AlRu₂Ta₃ [P4/mmm], (1 1 0)-oriented surface, thickness t = 8.4 Å; SevenNet-l3i5 (machine-learned potential); surface energy σ: 1.8 J/m^2
AuSn [Pm3̄m], (1 1 0)-oriented surface, thickness t = 9.9 Å; PET-MAD-S 1.6 (machine-learned potential); surface energy σ: 0.4 J/m^2
Ru3Rh [Imm2], (100) surface, 4.0 Å film; r2SCAN+SOC (remark: doubtful: it includes the strain energy of another functional's geometry); surface energy σ: 3.2 J/m^2
Co2NiGa3 [P-3m1], (10-10) surface, 3.5 Å film; DFT-PBEsol; surface energy σ: 1.9 J/m^2
CoNi2Al4 [R-3m], (0001) surface, 6.5 Å film; DFT-HSE06 (remark: doubtful: it includes the strain energy of another functional's geometry); surface energy σ: 1.8 J/m^2
AlInPSb [R3m], (112̄0)-oriented surface, thickness t = 10.5 Å; DFT (LDA) (remark: doubtful: it includes the strain energy of another functional's geometry); surface energy σ: 0.4 J/m^2
CdO [P63/m], (0001) surface, 7.4 Å film; vdW-DF2 (remark: doubtful: it includes the strain energy of another functional's geometry); surface energy σ: 0.7 J/m^2 [measured: CdO (Fm-3m): mean surface energy = 0.5 J/m² (rough surface enthalpy from heat of dissolution of powder, heat of solution calorimetry)]
ULi₃O₄ [I4/mmm], (1 0 0)-oriented surface, thickness t = 11.1 Å; DFT-HSE06 (remark: doubtful: it includes the strain energy of another functional's geometry); surface energy σ: 0.7 J/m^2
ZnTi₄GeC₂ [P6̄m2], (112̄0)-oriented surface, thickness t = 6.1 Å; DFT-PBEsol; surface energy σ: 2.5 J/m^2
rutile GeO₂ [P4₂/mnm], (1 0 0)-oriented surface, thickness t = 11.1 Å; MACE-MPA-0 (machine-learned potential); surface energy σ: 0.9 J/m^2
CsAlTe2 [I4/mcm], (100) surface, 4.5 Å film; DFT-PBEsol; surface energy σ: 0.2 J/m^2
SnGeSeTe [R3m], (010) surface, 4.2 Å film; DFT-PBEsol; surface energy σ: 0.3 J/m^2
AlY₃Se₂ [Immm], (0 0 1)-oriented surface, thickness t = 12.7 Å; PET-MAD-S 1.6 (machine-learned potential); surface energy σ: 1.0 J/m^2
Rh₄YGe₂ [P4₂/mnm], (0 0 1)-oriented surface, thickness t = 5.8 Å; DFT-r2SCAN; surface energy σ: 2.1 J/m^2
Ti2TaGe2 [P4/mbm], (100) surface, 10.2 Å film; r2SCAN+D3(BJ)-ATM; surface energy σ: 2.7 J/m^2
TiPdZn2 [F-43m], (110) surface, 6.5 Å film; DFT-PBEsol; surface energy σ: 1.7 J/m^2
NiZr₂AsP [P6₃/mmc], (112̄0)-oriented surface, thickness t = 3.8 Å; r2SCAN+rVV10; surface energy σ: 1.9 J/m^2
Cr₂MoW₃ [P4/mmm], (1 1 0)-oriented surface, thickness t = 4.3 Å; PET-OMat-S (machine-learned potential); surface energy σ: 2.9 J/m^2
TaNb2Mo3 [Pmma], (100) surface, 9.1 Å film; DFT-HSE06 (remark: doubtful: it includes the strain energy of another functional's geometry); surface energy σ: 2.7 J/m^2
ZnZr₂Y [P4mm], (1 1 0)-oriented surface, thickness t = 9.3 Å; PET-OMat-S (machine-learned potential); surface energy σ: 1.1 J/m^2
GeSiC₂ [Ama2], (1 0 0)-oriented surface, thickness t = 5.3 Å; r2SCAN+SOC (remark: doubtful: it includes the strain energy of another functional's geometry); surface energy σ: 0.5 J/m^2
Sn₂Ni₂ScLa [P3̄m1], (101̄0)-oriented surface, thickness t = 7.6 Å; r2SCAN+SOC (remark: doubtful: it includes the strain energy of another functional's geometry); surface energy σ: 1.6 J/m^2
Ni₃W [P6₃/mmc], (101̄0)-oriented surface, thickness t = 8.7 Å; MACE-MPA-0 (machine-learned potential); surface energy σ: 2.2 J/m^2
Hf6Sn2Ge [P-62m], (10-10) surface, 13.1 Å film; PET-OMAD-S (machine-learned potential); surface energy σ: 1.7 J/m^2
AgCuIn2Bi2 [F222], (110) surface, 9.7 Å film; HSEsol (remark: doubtful: it includes the strain energy of another functional's geometry); surface energy σ: 0.5 J/m^2
IrAsTe [Pmn2₁], (1 0 0)-oriented surface, thickness t = 9.8 Å; DFT-r2SCAN; surface energy σ: 1.4 J/m^2
SrCa4Ag2 [P21/m], (001) surface, 8.2 Å film; DFT (LDA) (remark: doubtful: it includes the strain energy of another functional's geometry); surface energy σ: 0.6 J/m^2
Zr2VN3 [Immm], (010) surface, 8.9 Å film; DFT (LDA) (remark: doubtful: it includes the strain energy of another functional's geometry); surface energy σ: 1.7 J/m^2
FeRbCs₂F₆ [Fm3̄m], (1 1 0)-oriented surface, thickness t = 9.7 Å; CHGNet 0.3.0 (machine-learned potential); surface energy σ: 0.3 J/m^2
delta-Bi₂Pt, (0 0 1)-oriented surface, thickness t = 10.4 Å; r2SCAN+SOC (remark: doubtful: it includes the strain energy of another functional's geometry); surface energy σ: 0.8 J/m^2
CuCdAlS3 [Cm], (010) surface, 7.6 Å film; DFT-HSE06; surface energy σ: 0.4 J/m^2
W₆Ta [I4/mmm], (1 0 0)-oriented surface, thickness t = 4.8 Å; DFT-r2SCAN; surface energy σ: 4.2 J/m^2